A gold-on-silicon substitution (Au_Si) in zirconium disilicide (Cmcm, #63) (lowest of the nonequivalent sites, elemental-reference or zero-vacancy-energy bounds for the rich limits, equilibrium with other compounds disregarded) was studied in DFT-r2SCAN (remark: not checked against measurements), where its heat of solution of bulk gold at the Zr-rich limit equals -0.98 eV and its heat of solution of bulk gold at the Si-rich limit equals -0.19 eV.
gaseous P(tBu)Cl2 (name: (tert-butyl)dichlorophosphine) was studied in binary-encounter-Bethe (BEB) theory on G0W0 levels//ωB97X-D3(BJ) (remark: not checked against measurements), where its 70 eV total electron ionisation (EI) cross-section equals 22.0 Å², its 100 eV total electron ionisation (EI) cross-section equals 21.0 Å², its 200 eV total electron ionisation (EI) cross-section equals 16.3 Å², its 500 eV total electron ionisation (EI) cross-section equals 9.31 Å² and its 1000 eV total electron ionisation (EI) cross-section equals 5.59 Å².
Within r2SCAN on HSE06 geometries, the nitrogen–vacancy complex (N_O–V_Al) in θ-alumina (C2/m, #12) (charge 0, spin 1, on the Al site with 4 O at a mean 1.77 Å and the O site with 3 Al at a mean 1.83 Å, about Cs symmetry, nucleus: O with 1 N at 1.27 Å and 2 Al at 1.94 to 1.95 Å, 1.27 Å from the atom with the most spin) is found to have an oxygen-17 quadrupole coupling constant (QCC) of -8.44 MHz and a net spin within the atom's Voronoi cell of 0.344 electrons.
A carbon-on-oxygen substitution (C_O) in monoclinic zirconia (P2_1/c, #14) (at the O site with 3 Zr neighbors (average distance 2.09 Å), spin moment 1 μB in the +5 charge state and 0 μB in the +4 charge state, with the +5 charge state in a metastable structure) was studied in DFT-HSE06 (remark: it has rearranged away from the named sites; one charge is never the lowest (negative U); one vibration describes it poorly; such values missed their lab check), where its Huang-Rhys parameter for charge state +5, from the relaxed geometry of charge state +4 equals 24, its effective harmonic phonon energy of the q = +5 potential energy curve in the +5/+4 configuration coordinate diagram equals 82 meV, its Huang-Rhys parameter for charge state +4, from the relaxed geometry of charge state +5 equals 37, its effective harmonic phonon energy of the q = +4 potential energy curve in the +5/+4 configuration coordinate diagram equals 44 meV and its emission bandwidth at 0 K for electron capture by a center of charge +5 equals 0.45 eV.